Simulation summary

We ran r2SCAN meta-GGA on tetragonal Ba$_{5}$AlI$_{4}$ in I4/m and found that its net transport spin polarization along the majority-spin direction is 0.00 %, its min. plasma freq. over all directions is 1.64 eV, its largest principal value of the plasma frequency tensor is 2.05 eV, its ρλ product is 63.0 10⁻¹⁶ Ω m², its ρ$_{0λ}$ along the optimal transport axis is 50.1 10⁻¹⁶ Ω m² and its highest ρλ among the transport axes is 72.3 10⁻¹⁶ Ω m².

We ran derived from AMSET without the carriers' screening of phonons (r2SCAN's bands fitted to HSE06's, with spin-orbit coupling), and from the phonons' Boltzmann equation (r2SCAN+rVV10) on paraelectric tin hexathiohypodiphosphate and found that its p-type zT_max at 600 K with κ$_{lat}$ extrapolated from 300 K is 0.6.

When stannite Cu$_{2}$ZnSiTe$_{4}$ is calculated with r2SCAN+rVV10, an upper bound, the stabilisation energy of the polar phase relative to the non-polar reference is 0.0 meV per atom and the polarization switching barrier is 0.0 meV per atom.

We ran Boltzmann equation in r2SCAN+rVV10 on rhombohedral Bi$_{3}$AsS$_{3}$ in R3m (temperature: 300) (remark: without scattering by electrons) and found that its direction-averaged lattice contribution to the thermal conductivity at 300 K from Boltzmann transport theory at the r2SCAN level is 2.83 W m⁻¹ K⁻¹, its lowest directional κ$_{L}$ at 300 K (r2SCAN) is 0.661 W m⁻¹ K⁻¹ and its κ$_{L}$,max/κ$_{L}$,min at 300 K (r2SCAN, BTE) is 5.93.